intermetallic Sc4Mg3Cu (P4/mmm) by r2SCAN meta-GGA → B0 56 GPa